DFT results

[transition-state theory on PBE0-D3(BJ)] the gas-phase reaction Mo(NEtMe)6 + H2O → Mo(NEtMe)5(OH) + HNEtMe (remark: not checked against measurements; the barrier from the reactants' complex may be much higher): log10 of the rate per molecule in s⁻¹ under 100 Pa of the co-reactant (200 °C) = -20.8, log10 of the rate per molecule in s⁻¹ under 100 Pa of the co-reactant (300 °C) = -17.0, log10 of the rate per molecule in s⁻¹ under 100 Pa of the co-reactant (400 °C) = -14.3
[transition-state theory on ωB97M-V//PBE0-D3(BJ)] gas-phase reaction Bi(OEt)3 + NH3 → Bi(NH2)(OEt)2 + EtOH (remark: not checked against measurements; the saddle lies below the separated products; the barrier from the reactants' complex may be much higher): log10 of the rate per molecule in s⁻¹ under 100 Pa of the co-reactant (200 °C) = -2.4, log10 of the rate per molecule in s⁻¹ under 100 Pa of the co-reactant (300 °C) = -1.7, log10 of the rate per molecule in s⁻¹ under 100 Pa of the co-reactant (400 °C) = -1.1
[transition-state theory on PBE0-D3(BJ)] gas-phase reaction LaMe3 + NH3 → LaMe2(NH2) + CH4 (remark: not checked against measurements; the reactants first form a complex; the barrier from the reactants' complex may be much higher; at the collision or kT/h limit): log10 of the rate per molecule in s⁻¹ under 100 Pa of the co-reactant (200 °C) = 7.0
[transition-state theory on CCSD(T)//PBE0-D3(BJ)] the gas-phase reaction SiH3(NiPr2) + HF → SiH3F + HNiPr2 (remark: not checked against measurements; the barrier from the reactants' complex may be much higher): log10 of the rate per molecule in s⁻¹ under 100 Pa of the co-reactant (200 °C) = -0.1, log10 of the rate per molecule in s⁻¹ under 100 Pa of the co-reactant (300 °C) = 0.2, log10 of the rate per molecule in s⁻¹ under 100 Pa of the co-reactant (400 °C) = 0.5
[transition-state theory on PBE0-D3(BJ)] gas-phase reaction Y(NMe2)3 + NH3 → Y(NH2)(NMe2)2 + HNMe2 (remark: not checked against measurements; the saddle lies below the separated products; the reactants first form a complex; the barrier from the reactants' complex may be much higher; at the collision or kT/h limit): log10 of the rate per molecule in s⁻¹ under 100 Pa of the co-reactant (400 °C) = 6.9
[transition-state theory on CCSD(T)//PBE0-D3(BJ)] gas-phase reaction Ru(dmpd)2 + NH3 → Ru(dmpd)(NH2) + Hdmpd, dmpd: 2,4-dimethylpentadienyl (remark: not checked against measurements; the saddle lies below the separated products; the barrier from the reactants' complex may be much higher): log10 of the rate per molecule in s⁻¹ under 100 Pa of the co-reactant (200 °C) = -9.3, log10 of the rate per molecule in s⁻¹ under 100 Pa of the co-reactant (300 °C) = -5.8, log10 of the rate per molecule in s⁻¹ under 100 Pa of the co-reactant (400 °C) = -4.4
[transition-state theory on r2SCAN-D4//PBE0-D3(BJ)] gas-phase reaction SiH3(NiPr2) + NH3 → SiH3(NH2) + HNiPr2 (remark: not checked against measurements; the barrier from the reactants' complex may be much higher): log10 of the rate per molecule in s⁻¹ under 100 Pa of the co-reactant (200 °C) = -10.3, log10 of the rate per molecule in s⁻¹ under 100 Pa of the co-reactant (300 °C) = -8.2, log10 of the rate per molecule in s⁻¹ under 100 Pa of the co-reactant (400 °C) = -6.7
[transition-state theory on ωB97M-V//PBE0-D3(BJ)] gas-phase reaction MnCp2 + HF → MnCpF + CpH (remark: not checked against measurements; a ground state's spin is unsure; the reactants first form a complex; the barrier from the reactants' complex may be much higher): log10 of the rate per molecule in s⁻¹ under 100 Pa of the co-reactant (200 °C) = 2.5, log10 of the rate per molecule in s⁻¹ under 100 Pa of the co-reactant (300 °C) = 2.4, log10 of the rate per molecule in s⁻¹ under 100 Pa of the co-reactant (400 °C) = 2.4
[transition-state theory on ωB97M(2)//PBE0-D3(BJ)] gas-phase reaction NiBr2 + H2 → NiHBr + HBr (remark: not checked against measurements; the saddle lies below the separated products; the program warned about an electronic state; oxidative addition wasn't searched): log10 of the rate per molecule in s⁻¹ under 100 Pa of the co-reactant (200 °C) = -8.3, log10 of the rate per molecule in s⁻¹ under 100 Pa of the co-reactant (300 °C) = -5.3, log10 of the rate per molecule in s⁻¹ under 100 Pa of the co-reactant (400 °C) = -3.5
[transition-state theory on ωB97M(2)//PBE0-D3(BJ)] gas-phase reaction Ag(dmap) + H2O → Ag(OH) + Hdmap, dmap: 1-dimethylamino-2-propoxo (remark: not checked against measurements; the saddle lies below the separated products; the reactants first form a complex; the barrier from the reactants' complex may be much higher): log10 of the rate per molecule in s⁻¹ under 100 Pa of the co-reactant (200 °C) = 3.5, log10 of the rate per molecule in s⁻¹ under 100 Pa of the co-reactant (300 °C) = 4.2, log10 of the rate per molecule in s⁻¹ under 100 Pa of the co-reactant (400 °C) = 4.7
[transition-state theory on ωB97M-V//PBE0-D3(BJ)] gas-phase reaction Ru(EtCp)2 + NH3 → Ru(EtCp)(NH2) + EtCpH (remark: not checked against measurements; the saddle lies below the separated products; the barrier from the reactants' complex may be much higher): log10 of the rate per molecule in s⁻¹ under 100 Pa of the co-reactant (200 °C) = -24.1, log10 of the rate per molecule in s⁻¹ under 100 Pa of the co-reactant (300 °C) = -19.4, log10 of the rate per molecule in s⁻¹ under 100 Pa of the co-reactant (400 °C) = -16.1
[transition-state theory on ωB97M-V//PBE0-D3(BJ)] gas-phase reaction NiBr2 + SiH4 → NiHBr + SiH3Br (remark: not checked against measurements; the saddle lies below the separated products; the program warned about an electronic state; oxidative addition wasn't searched): log10 of the rate per molecule in s⁻¹ under 100 Pa of the co-reactant (200 °C) = -2.6, log10 of the rate per molecule in s⁻¹ under 100 Pa of the co-reactant (300 °C) = -1.3, log10 of the rate per molecule in s⁻¹ under 100 Pa of the co-reactant (400 °C) = -0.4
[transition-state theory on ωB97M(2)//PBE0-D3(BJ)] gas-phase reaction Si(OEt)4 + HF → SiF(OEt)3 + EtOH (remark: not checked against measurements; the barrier from the reactants' complex may be much higher): log10 of the rate per molecule in s⁻¹ under 100 Pa of the co-reactant (200 °C) = -3.6, log10 of the rate per molecule in s⁻¹ under 100 Pa of the co-reactant (300 °C) = -2.5, log10 of the rate per molecule in s⁻¹ under 100 Pa of the co-reactant (400 °C) = -1.8
[transition-state theory on PBE0-D3(BJ)] gas-phase reaction MoOF3 + NH3 → MoOF2(NH2) + HF (remark: not checked against measurements; the saddle lies below the separated products; the barrier from the reactants' complex may be much higher): log10 of the rate per molecule in s⁻¹ under 100 Pa of the co-reactant (200 °C) = 1.0, log10 of the rate per molecule in s⁻¹ under 100 Pa of the co-reactant (300 °C) = 1.2, log10 of the rate per molecule in s⁻¹ under 100 Pa of the co-reactant (400 °C) = 1.5
[transition-state theory on ωB97M(2)//PBE0-D3(BJ)] gas-phase reaction Ti(OMe)4 + H2S → Ti(OMe)3(SH) + MeOH (remark: not checked against measurements; the saddle lies below the separated products; the barrier from the reactants' complex may be much higher): log10 of the rate per molecule in s⁻¹ under 100 Pa of the co-reactant (200 °C) = -1.4, log10 of the rate per molecule in s⁻¹ under 100 Pa of the co-reactant (300 °C) = -0.7, log10 of the rate per molecule in s⁻¹ under 100 Pa of the co-reactant (400 °C) = -0.2
[transition-state theory on ωB97M(2)//PBE0-D3(BJ)] gas-phase reaction La(OEt)3 + NH3 → La(NH2)(OEt)2 + EtOH (remark: not checked against measurements; the saddle lies below the separated products; the reactants first form a complex; the barrier from the reactants' complex may be much higher): log10 of the rate per molecule in s⁻¹ under 100 Pa of the co-reactant (200 °C) = -1.4, log10 of the rate per molecule in s⁻¹ under 100 Pa of the co-reactant (300 °C) = 0.3, log10 of the rate per molecule in s⁻¹ under 100 Pa of the co-reactant (400 °C) = 1.6
[transition-state theory on PBE0-D3(BJ)] the gas-phase reaction Pd(hfac)2 + HF → PdF(hfac) + Hhfac, hfac: hexafluoroacetylacetonato (remark: not checked against measurements; the saddle lies below the separated products; the barrier from the reactants' complex may be much higher): log10 of the rate per molecule in s⁻¹ under 100 Pa of the co-reactant (200 °C) = -8.2, log10 of the rate per molecule in s⁻¹ under 100 Pa of the co-reactant (300 °C) = -4.9, log10 of the rate per molecule in s⁻¹ under 100 Pa of the co-reactant (400 °C) = -2.5
[transition-state theory on ωB97M(2)//PBE0-D3(BJ)] gas-phase reaction Rh(MeCp)(chd) + H2 → RhH(chd) + MeCpH, chd: 1,3-cyclohexadiene (remark: not checked against measurements; the saddle lies below the separated products; oxidative addition wasn't searched): log10 of the rate per molecule in s⁻¹ under 100 Pa of the co-reactant (200 °C) = -19.2, log10 of the rate per molecule in s⁻¹ under 100 Pa of the co-reactant (300 °C) = -14.0, log10 of the rate per molecule in s⁻¹ under 100 Pa of the co-reactant (400 °C) = -10.6
[transition-state theory on ωB97M-V//PBE0-D3(BJ)] gas-phase reaction Ti(OiPr)4 + HF → TiF(OiPr)3 + iPrOH (remark: not checked against measurements; the reactants first form a complex; the barrier from the reactants' complex may be much higher): log10 of the rate per molecule in s⁻¹ under 100 Pa of the co-reactant (200 °C) = 4.8, log10 of the rate per molecule in s⁻¹ under 100 Pa of the co-reactant (300 °C) = 4.3, log10 of the rate per molecule in s⁻¹ under 100 Pa of the co-reactant (400 °C) = 4.0
[transition-state theory on ωB97M-V//PBE0-D3(BJ)] the gas-phase reaction IrCl3 + NH3 → IrCl2(NH2) + HCl (remark: not checked against measurements; the products need a change of spin; the barrier from the reactants' complex may be much higher): log10 of the rate per molecule in s⁻¹ under 100 Pa of the co-reactant (200 °C) = 2.2, log10 of the rate per molecule in s⁻¹ under 100 Pa of the co-reactant (300 °C) = 2.4, log10 of the rate per molecule in s⁻¹ under 100 Pa of the co-reactant (400 °C) = 2.5
[transition-state theory on r2SCAN-D4//PBE0-D3(BJ)] the gas-phase reaction Rh(hfac)(cod) + H2 → RhH(cod) + Hhfac, cod: 1,5-cyclooctadiene, hfac: hexafluoroacetylacetonato (remark: not checked against measurements; the saddle lies below the separated products; oxidative addition wasn't searched): log10 of the rate per molecule in s⁻¹ under 100 Pa of the co-reactant (200 °C) = -11.9, log10 of the rate per molecule in s⁻¹ under 100 Pa of the co-reactant (300 °C) = -7.9, log10 of the rate per molecule in s⁻¹ under 100 Pa of the co-reactant (400 °C) = -5.0
[transition-state theory on ωB97M-V//PBE0-D3(BJ)] the gas-phase reaction MoI4 + H2 → MoHI3 + HI (remark: not checked against measurements; oxidative addition wasn't searched): log10 of the rate per molecule in s⁻¹ under 100 Pa of the co-reactant (200 °C) = -8.1, log10 of the rate per molecule in s⁻¹ under 100 Pa of the co-reactant (300 °C) = -5.8, log10 of the rate per molecule in s⁻¹ under 100 Pa of the co-reactant (400 °C) = -4.2
[transition-state theory on ωB97M-V//PBE0-D3(BJ)] gas-phase reaction SiH2(NEt2)2 + NH3 → SiH2(NH2)(NEt2) + HNEt2 (remark: not checked against measurements; the barrier from the reactants' complex may be much higher): log10 of the rate per molecule in s⁻¹ under 100 Pa of the co-reactant (200 °C) = -11.4, log10 of the rate per molecule in s⁻¹ under 100 Pa of the co-reactant (300 °C) = -9.1, log10 of the rate per molecule in s⁻¹ under 100 Pa of the co-reactant (400 °C) = -7.5
[transition-state theory on PBE0-D3(BJ)] gas-phase reaction Ta(NtBu)(NEtMe)3 + NH3 → Ta(NtBu)(NH2)(NEtMe)2 + HNEtMe (remark: not checked against measurements; the barrier from the reactants' complex may be much higher): log10 of the rate per molecule in s⁻¹ under 100 Pa of the co-reactant (200 °C) = -1.3, log10 of the rate per molecule in s⁻¹ under 100 Pa of the co-reactant (300 °C) = -0.7, log10 of the rate per molecule in s⁻¹ under 100 Pa of the co-reactant (400 °C) = -0.3